Simulation summary

Calculations on In1 N6 Y5 [P2/m, No. 10] (+1.6% biaxial strain in the (010) plane) with r2SCAN meta-GGA yield a ΔE vs. the undeformed cell of 8.130 meV per atom and an average in-plane stress (σxx + σyy)/2 (tensile > 0) of 5.545 GPa.

With PET-OMAD-S (machine-learned potential), we obtain for CsRbCaH4 [I4mm] (+1.5% shear strain between [100] and [001]) a ΔE vs. the undeformed cell of 0.066 meV per atom and a shear stress of 0.107 GPa.

With r2SCAN meta-GGA, we obtain for Be1 Ge1 Na2 S1 Se3 [P1, No. 1] (+1.5% biaxial strain in the (001) plane, other dimensions held) a ΔE vs. the undeformed cell of 3.260 meV per atom and an average in-plane stress (σxx + σyy)/2 (tensile > 0) of 1.349 GPa.

Calculations on zinc-blende ZnSe [F-43m, No. 216] (+2% biaxial strain in the (110) plane) with DFT-LDA yield a ΔE vs. the undeformed cell of 6.517 meV per atom and an average in-plane stress (σxx + σyy)/2 (tensile > 0) of 2.613 GPa.

With DFT-LDA, we obtain for antifluorite Mg2C (+1.5% biaxial strain in the (110) plane) a ΔE vs. the undeformed cell of 4.161 meV per atom and an average in-plane stress (σxx + σyy)/2 (tensile > 0) of 3.368 GPa.

With DFT-LDA, we obtain for baddeleyite-type TiO2 (+4.5% shear strain between [100] and [010]) a ΔE vs. the undeformed cell of 9.002 meV per atom and a shear stress of 6.884 GPa.

Calculations on Pb1 S2 Sn1 [R-3m, No. 166] (+1.5% biaxial strain in the (0001) plane) with r2SCAN meta-GGA yield a ΔE vs. the undeformed cell of 2.853 meV per atom and an average in-plane stress (σxx + σyy)/2 (tensile > 0) of 1.214 GPa.

With bond-order (force field), we obtain for zinc-blende GaAs [F-43m, No. 216] (+6.75% shear strain between [001] and [110]) a ΔE vs. the undeformed cell of 15.44 meV per atom and a shear stress of 3.222 GPa.

With r2SCAN meta-GGA, we obtain for Cl4 Cs2 F2 Ge1 [I4/mmm, No. 139] (+2% biaxial strain in the (001) plane) a ΔE vs. the undeformed cell of 0.991 meV per atom and an average in-plane stress (σxx + σyy)/2 (tensile > 0) of 0.264 GPa.

Calculations on Ga2 In3 P2 Sb3 [C2, No. 5] (+1.6% biaxial strain in the (010) plane, other dimensions held) with DFT (PBEsol) yield a ΔE vs. the undeformed cell of 5.183 meV per atom and an average in-plane stress (σxx + σyy)/2 (tensile > 0) of 1.759 GPa.

Calculations on ordered CaSe0.8Te0.2 [I4/m, No. 87] (-1% biaxial strain in the (001) plane) with DFT (PBEsol) yield a ΔE vs. the undeformed cell of 2.137 meV per atom and an average in-plane stress (σxx + σyy)/2 (tensile > 0) of -1.329 GPa.

Calculations on zircon-type LuVO4 [I41/amd, No. 141] (+1.6% biaxial strain in the (001) plane) with r2SCAN meta-GGA yield a ΔE vs. the undeformed cell of 5.333 meV per atom and an average in-plane stress (σxx + σyy)/2 (tensile > 0) of 4.035 GPa.

Calculations on Ca1 Cr1 Mn1 P2 [I-4m2, No. 119] (+1.5% biaxial strain in the (100) plane) with r2SCAN meta-GGA (remark: doubtful) yield a ΔE vs. the undeformed cell of 3.077 meV per atom and an average in-plane stress (σxx + σyy)/2 (tensile > 0) of 2.031 GPa.

Calculations on Ag1 Au1 Cl4 [C2/c, No. 15] (+2% biaxial strain in the (001) plane) with rVV10 yield a ΔE vs. the undeformed cell of 1.062 meV per atom and an average in-plane stress (σxx + σyy)/2 (tensile > 0) of 0.327 GPa.

With PET-MAD-S 1.6 (machine-learned potential), we obtain for Ga2 S1 Se1 Te2 Zn1 [P1, No. 1] (-1.6% biaxial strain in the (100) plane) a ΔE vs. the undeformed cell of 3.392 meV per atom and an average in-plane stress (σxx + σyy)/2 (tensile > 0) of -1.287 GPa.

Calculations on WZ AlAs (-1.2% uniaxial strain along [0001]) with r2SCAN meta-GGA yield a ΔE vs. the undeformed cell of 1.556 meV per atom and a stress along the uniaxial loading direction (positive for tension) of -1.811 GPa.

With GFN1-xTB (tight binding), we obtain for SnGe2Si5 [P-42m] (-1% uniaxial strain along [001]) a ΔE vs. the undeformed cell of 0.500 meV per atom and a stress along the uniaxial loading direction (positive for tension) of -0.686 GPa.

Calculations on LiSr2AgO4 [P4/mmm] (+3% uniaxial strain along [001]) with MACE-MPA-0+D3(BJ) (machine-learned potential) yield a ΔE vs. the undeformed cell of 5.978 meV per atom and a stress along the uniaxial loading direction (positive for tension) of 4.536 GPa.

With DFT (PBEsol), we obtain for Al2 Ga1 N4 Sc1 [Pmm2, No. 25] (+4.5% biaxial strain in the (001) plane) a ΔE vs. the undeformed cell of 24.10 meV per atom and an average in-plane stress (σxx + σyy)/2 (tensile > 0) of 6.896 GPa.

Calculations on Sn5Ge4Si [Imm2] (+2.25% shear strain between [001] and [100]) with PET-MAD-S 1.6 (machine-learned potential) yield a ΔE vs. the undeformed cell of 1.339 meV per atom and a shear stress of 0.711 GPa.

Calculations on Ag1 As2 Ga3 Se2 [P-4m2, No. 115] (+2.4% biaxial strain in the (110) plane, other dimensions held) with PET-MAD-S 1.6+D3(BJ) (machine-learned potential) yield a ΔE vs. the undeformed cell of 10.85 meV per atom and an average in-plane stress (σxx + σyy)/2 (tensile > 0) of 2.924 GPa.

With r2SCAN+rVV10, we obtain for Hg2 Mg2 S5 Zn1 [R3m, No. 160] (-0.75% biaxial strain in the (11-20) plane) a ΔE vs. the undeformed cell of 0.761 meV per atom and an average in-plane stress (σxx + σyy)/2 (tensile > 0) of -0.702 GPa.

Calculations on α′-Ag3In [Pm-3m, No. 221] (+2.25% shear strain between [001] and [110]) with PET-MAD-S 1.6 (machine-learned potential) yield a ΔE vs. the undeformed cell of 0.947 meV per atom and a shear stress of 0.716 GPa.

With DFT (PBEsol), we obtain for Al1 N3 Sc1 Y1 [P3m1, No. 156] (+1% uniaxial strain along [0001]) a ΔE vs. the undeformed cell of 1.318 meV per atom and a stress along the uniaxial loading direction (positive for tension) of 3.921 GPa.

Calculations on Ba2WO5 [Pnma] (+2% uniaxial strain along [001]) with DFT (PBEsol) yield a ΔE vs. the undeformed cell of 2.240 meV per atom and a stress along the uniaxial loading direction (positive for tension) of 2.386 GPa.

Calculations on Au2 Cu1 Pt3 [P-3m1, No. 164] (-1.5% uniaxial strain along [1-100], other dimensions held) with EAM (force field) yield a ΔE vs. the undeformed cell of 3.415 meV per atom and a stress along the uniaxial loading direction (positive for tension) of -4.976 GPa.

Calculations on Cs1 Nb1 Rb2 Se3 Te1 [Cm, No. 8] (+3% uniaxial strain along [010], other dimensions held) with AM05 yield a ΔE vs. the undeformed cell of 1.641 meV per atom and a stress along the uniaxial loading direction (positive for tension) of 0.466 GPa.

Calculations on 2H-SiC [P63mc, No. 186] (+4.5% shear strain between [1-100] and [11-20]) with r2SCAN meta-GGA yield a ΔE vs. the undeformed cell of 13.94 meV per atom and a shear stress of 9.591 GPa.

Calculations on GaS [R-3m] (-0.5% uniaxial strain along [0001]) with rev-vdW-DF2 yield a ΔE vs. the undeformed cell of 0.141 meV per atom and a stress along the uniaxial loading direction (positive for tension) of -0.199 GPa.

Calculations on ordered MgSe0.2Te0.8 [I-4m2, No. 119] (-1% biaxial strain in the (001) plane) with DFT (PBEsol) yield a ΔE vs. the undeformed cell of 0.708 meV per atom and an average in-plane stress (σxx + σyy)/2 (tensile > 0) of -0.352 GPa.

Calculations on w-AlN (+3% shear strain between [1-100] and [11-20]) with PET-OMat-S (machine-learned potential) yield a ΔE vs. the undeformed cell of 3.713 meV per atom and a shear stress of 3.713 GPa.

With r2SCAN meta-GGA, we obtain for Hf1 Mg1 N2 [R-3m, No. 166] (-1.5% uniaxial strain along [0001]) a ΔE vs. the undeformed cell of 3.070 meV per atom and a stress along the uniaxial loading direction (positive for tension) of -5.696 GPa.